Computed values

non-crystalline IZO (Zn:In = 68:32) by r2SCAN+rVV10 (remark: a learned potential made the glass; this method failed its lab check; its conductivities tend to be low) → 100 K thermal conductivity by the Allen-Feldman (AF) method 0.471 W/(m K), 150 K thermal conductivity by the Allen-Feldman (AF) method 0.604 W/(m K), 200 K thermal conductivity by the Allen-Feldman (AF) method 0.692 W/(m K), 250 K thermal conductivity by the Allen-Feldman (AF) method 0.751 W/(m K), 400 K thermal conductivity by the Allen-Feldman (AF) method 0.839 W/(m K), 500 K thermal conductivity by the Allen-Feldman (AF) method 0.864 W/(m K)
non-crystalline Ta2O5, P substituting for Ta, avg. over sites by HSE06 (remark: this method missed its lab check; a learned potential made the glass; only 1 of 6 sites gave a value) → E_t − E_V, vertical transition -1 → 0 1.30 eV, vertical charge transition level below the CBM, charge -1 to 0 3.54 eV, E_t − E_V, vertical transition -1 → -2 4.68 eV, vertical charge transition level below the CBM, charge -1 to -2 0.16 eV